Simulation summary

[PBEsol] ordered LiTa0.5Nb0.5O3 (R3, No. 146), +1.5% uniaxial strain along [1-100]: hole effective mass (harmonic mean over directions) = 2.056 mₑ, E_strained − E_unstrained = 1.146 meV per atom, uniaxial stress σ (positive in tension) = 2.722 GPa